Within DFT (r2SCAN), La$_4$O$_{13}$Si$_3$Sr(10$\bar{1}$1) surface (space group P6$_3$, hexagonal) is found to have a surface energy per unit area of 1.20 J/m^2.
intermetallic Li$_2$Mg$_2$Ag$_5$(109) surface (space group I4/mmm, tetragonal) was studied in DFT (r2SCAN), where its surface energy per unit area equals 0.84 J/m^2.
Within DFT (r2SCAN), a (101̄2) slab of LaScCu₄ (space group P6/mmm, #191) is found to have a surface energy per unit area of 1.19 J/m^2.
As$_2$SSr$_4$(211) surface (space group I$\bar{4}$2d, tetragonal) was studied in DFT (r2SCAN), where its surface energy per unit area equals 0.69 J/m^2.
intermetallic Co$_{14}$Pt(210) surface (space group P4$_2$/mnm, tetragonal) was studied in DFT (r2SCAN), where its surface energy per unit area equals 2.24 J/m^2.
Within DFT (r2SCAN), the (210) surface of TiPdSi (space group Pnma) is found to have a surface energy per unit area of 1.85 J/m^2.
The (103) facet of MnV$_2$O$_4$ (manganese vanadium oxide) (space group I4$_1$/amd, tetragonal) was studied in DFT (r2SCAN) (remark: may be polar), where its surface energy per unit area equals 1.49 J/m^2.
Within DFT (r2SCAN), the (021) surface of Ga16MoSi15O48 (space group P312) is found to have a surface energy per unit area of 1.14 J/m^2.
The (112) surface of Cu2BeSnS4 (space group I-4) was studied in DFT (r2SCAN) (remark: may be polar), where its surface energy per unit area equals 0.54 J/m^2.
Within r²SCAN+rVV10, In$_{31}$RuS$_{32}$Te$_{16}$(11$\bar{1}$) surface (space group Cm, monoclinic) is found to have a surface energy per unit area of 0.52 J/m^2.
Within r²SCAN+rVV10, Bi$_2$Se$_2$Te(01$\bar{1}$8) surface (space group R3m, rhombohedral) is found to have a surface energy per unit area of 0.40 J/m^2.
S$_2$Sb$_5$Se$_5$(31$\bar{1}$) surface (space group C2/m, monoclinic) was studied in r²SCAN+D4, where its surface energy per unit area equals 0.25 J/m^2.
Within DFT (r2SCAN), intermetallic Nb$_3$W$_5$(321) surface (space group Im$\bar{3}$m, cubic) is found to have a surface energy per unit area of 3.39 J/m^2.
Within DFT (r2SCAN), Ag$_2$CdSiTe$_4$(001) surface (space group I$\bar{4}$2m, tetragonal) (remark: may be polar) is found to have a surface energy per unit area of 0.72 J/m^2.
intermetallic Sm$_2$Co$_{15}$Ga$_2$(01$\bar{1}$1) surface (space group R$\bar{3}$m, rhombohedral) was studied in DFT (r2SCAN), where its surface energy per unit area equals 1.98 J/m^2.
AgCuSiTe$_4$Zn(110) surface (space group I$\bar{4}$, tetragonal) was studied in r²SCAN+rVV10, where its surface energy per unit area equals 0.61 J/m^2.
Within DFT-PBEsol, the (111) facet of ZrVSi (zirconium vanadium silicide) (space group P4/nmm, tetragonal) is found to have a surface energy per unit area of 2.43 J/m^2.
The (11$\bar{2}$0) facet of Ba$_6$PtTi$_5$O$_{18}$ (barium platinum titanium oxide) (space group P3m1, trigonal) was studied in r²SCAN+rVV10, where its surface energy per unit area equals 1.33 J/m^2.
Within r²SCAN+rVV10, the (101) surface of CuCd2InS4 (space group I-4) is found to have a surface energy per unit area of 0.79 J/m^2.
ordered Hg$_{0.8}$Cd$_{0.2}$Se$_{0.8}$S$_{0.2}$(110) surface (space group Imm2, orthorhombic) was studied in DFT (r2SCAN), where its surface energy per unit area equals 0.27 J/m^2.
intermetallic Ta$_3$MnFe$_8$(01$\bar{1}$5) surface (space group R3m, rhombohedral) was studied in DFT (r2SCAN), where its surface energy per unit area equals 2.92 J/m^2.
The (01$\bar{1}$) facet of LiTi$_5$Te$_{10}$ (lithium titanium telluride) (space group P$\bar{1}$, triclinic) (different surface termination) was studied in r²SCAN+rVV10, where its surface energy per unit area equals 0.25 J/m^2.
Within r²SCAN+rVV10, the (10$\bar{1}$1) facet of K$_2$As (potassium arsenide) (space group R$\bar{3}$m, rhombohedral) is found to have a surface energy per unit area of 0.33 J/m^2.
Within DFT (r2SCAN), the (110) facet of La$_3$ZnN (lanthanum zinc nitride) (space group Pm$\bar{3}$m, cubic) (remark: perhaps lowered by a distortion) is found to have a surface energy per unit area of 0.79 J/m^2.
Within DFT (r2SCAN), the (33$\bar{1}$) facet of ZnBe$_2$Te$_3$ (zinc beryllium telluride) (space group Cc, monoclinic) is found to have a surface energy per unit area of 0.39 J/m^2.
The (121) facet of Sc$_3$MoN$_4$ (scandium molybdenum nitride) (space group P2/c, monoclinic) was studied in r²SCAN+rVV10, where its surface energy per unit area equals 1.73 J/m^2.
Within DFT (r2SCAN), the (20$\bar{2}$1) facet of ZrMoP (zirconium molybdenum phosphide) (space group P$\bar{6}$2m, hexagonal) is found to have a surface energy per unit area of 2.35 J/m^2.
CO$_{32}$Sn$_3$Ti$_{12}$(11$\bar{2}$) surface (space group C2, monoclinic) was studied in DFT (r2SCAN) (remark: perhaps lowered by a distortion), where its surface energy per unit area equals 0.93 J/m^2.
Within DFT (r2SCAN), intermetallic NbPt$_2$(015) surface (space group Immm, orthorhombic) is found to have a surface energy per unit area of 2.42 J/m^2.
Within DFT (r2SCAN), the (11$\bar{2}$0) facet of Mg$_7$Zn$_4$SnO$_{12}$ (magnesium zinc tin oxide) (space group P3m1, trigonal) is found to have a surface energy per unit area of 1.12 J/m^2.
The (001) surface of Lu2BiO2 (space group I4/mmm) was studied in DFT (r2SCAN), where its surface energy per unit area equals 0.98 J/m^2.
Within DFT (r2SCAN), the (10$\bar{1}$) facet of ZnAl$_{10}$O$_{16}$ (zinc aluminum oxide) (space group Cm, monoclinic) is found to have a surface energy per unit area of 1.40 J/m^2.